Compound; Case; Method; Remark; Work of cleaving inside the Cu, leaving its interfacial layer attached [J m-2]
coincidence interface of Cu(111) with two sheets of 2H-MoS2; 19:12 supercell match, relative rotation 6.6°, with the strain (-0.2% and -0.2%) applied to MoS2; r2SCAN; "not checked against measurements; an idealized interface"; 2.95